Computed values

Q: What does RPBE at r2SCAN's lattice give for As on Si's site next to C on O's site in α-quartz SiO2 (P3221) (charge 0, C1 symmetry)?
A: The carbon–oxygen bond distance in the defect center is 1.364 Å.

Task: estimate the r²SCAN result for F diffusing interstitially in Ni3Si (Pm-3m) (remark: not checked against measurements).
Answer: migration barrier for 3D diffusion without ZPE correction 1.04 eV and migration energy for three-dimensional diffusion including zero-point energy 1.01 eV